Compound & Symmetry & Functional & Result \\
\hline
Sr6P2NCl3 & C2/m & r²SCAN+rVV10 & hole effective mass along the b axis 2.5 m_0; mh* (4° from a) 2.8 m_0; m* of holes at 4° from the normal to (001) 38 m_0 \\
quadruple perovskite LaCu₃Mn₄O₁₂ & - & r²SCAN+U & wavelength at the reflectance minimum 630 nm; reflectivity at the dip wavelength 20 % \\